First-principles data

crystal & space group & method & electron DOS mass m$_{de}$ [mₑ] & effective density of states at the conduction band edge at room temperature [cm^-3] & energy offset of the next same-spin conduction band [eV] & separation between the spin-up and spin-down conduction band minima [eV] & hole eff. mass [mₑ] & m$_{h}$* (DOS) [mₑ] \\
\hline
CaTiV(PO$_{4}$)$_{3}$ & Cc & r2SCAN+U & 13 & 1.2e+21 & 0.00 & 0.04 & 11 & 7.5 \\